DFT results

[r2SCAN meta-GGA] RhAs [Pnma], (210) surface: electron work function = 5.00 eV
[r2SCAN meta-GGA] Co9HfZr2(01-15) surface [R-3m]: electron work function = 4.09 eV
[r2SCAN meta-GGA] Fe8Ga2Si(20-1) surface [C2/m]: electron work function = 4.56 eV
[r2SCAN+rVV10] Pd5InSe [P4/mmm], (001) surface: electron work function = 5.39 eV
[r2SCAN meta-GGA] Nb5Ga3 [I4/mcm], (210) surface: electron work function = 4.25 eV
[r2SCAN meta-GGA] InRuSc2(111) surface [Fm-3m]: electron work function = 3.73 eV
[r2SCAN meta-GGA] Heusler Co2FeGa(210) surface: electron work function = 4.28 eV
[GGA-PBEsol] Mo3Nb4Ti(01-12) surface [R-3m]: electron work function = 3.96 eV
[r2SCAN meta-GGA] HgTe2Tl5(021) surface [Pbam]: electron work function = 3.58 eV
[r2SCAN+rVV10] Al4CaCu(021) surface [Cmcm]: electron work function = 3.55 eV
[r2SCAN meta-GGA] Au4Mg2Sr(112) surface [I4/mmm]: electron work function = 3.56 eV
[r2SCAN+rVV10] GaSnSr(10-14) surface [P63/mmc]: electron work function = 3.75 eV
[r2SCAN+rVV10] AuOSc3(101) surface [I4/mcm]: electron work function = 4.12 eV
[r2SCAN meta-GGA] Cu13Mn3(111) surface [Im-3m]: electron work function = 4.65 eV
[r2SCAN+D4] S3Sb4(11-23) surface [R-3m]: electron work function = 4.21 eV
[r2SCAN meta-GGA] B3NiW3(130) surface [Cmcm], no spin: electron work function = 4.97 eV
[r2SCAN meta-GGA] Ge2Sc2Zn(221) surface [P4/mbm]: electron work function = 3.96 eV
[r2SCAN+rVV10] Sb4Sc5Te(105) surface [Immm]: electron work function = 3.95 eV
[r2SCAN meta-GGA] Ge2NiPt(001) surface [P21/m], no spin: electron work function = 4.58 eV
[r2SCAN+rVV10] In5Te(101) surface [P-1]: electron work function = 4.12 eV
[r2SCAN meta-GGA] AlPd(100) surface [P213]: electron work function = 4.37 eV
[r2SCAN meta-GGA] LiAg6F12 [R-3], (10-10) surface: electron work function = 6.81 eV
[r2SCAN meta-GGA] Ga5Zr4(001) surface [I4/mmm]: electron work function = 3.84 eV
[r2SCAN+rVV10] Ta6Nb5 [C2/m], (20-1) surface: electron work function = 4.08 eV